Computed values

Pt<sub>3</sub>Pd<sub>3</sub>SiGe<sub>2</sub> (space group P-6) by GGA-PBEsol → electronic density of states near the Fermi level (within about 0.4 eV) 0.205 states/eV per atom, alloy formation enthalpy from the P-62m parent compounds PtPdSi and PtPdGe 7.759 meV atom⁻¹
Ru<sub>3</sub>IrNi<sub>2</sub>Al<sub>6</sub> (space group P4mm) by GGA-PBE (remark: doubtful: the average over energy may be far from the value at the Fermi level itself, and can even change the other way) → electronic density of states near the Fermi level (within about 0.4 eV) 0.376 states/eV per atom